DFT results

formula	space group	case	theory	result
Hf5Sn3	P63/mcm	-	PBEsol	D(E) averaged from about 0.4 eV below to about 0.4 eV above EF 0.603 states/eV per atom
Cd3Se2Te	Imm2, no. 44	(010) facet, 13.2 Å film	PBEsol	CBM depth below vacuum 4.41 eV